{"formula": "β-Si3N4(0001) surface with NH2 and NH densities of 6.0 and 6.0 per nm², after 1.3 HCl per nm² were adsorbed", "case": "A = 1.50 nm² per surface cell", "xc": "r2SCAN+rVV10", "mean Bader charge (added Cl held by hydrogen bonds alone) [e]": -0.77}